First-principles data

RPBE gives the Σ3 (111)[1-10] symmetric tilt grain boundary in fcc Ag (pulled perpendicular to the grain boundary at 0 K with the cross-sectional lattice fixed, 12 sites, minimum width 2.9 Å, boundaries spaced 14 Å) (remark: not checked against measurements; too small to tell from the scatter between runs) a Δσ_ITS relative to the perfect crystal pulled along the same direction in its primitive cell of 0.5 %.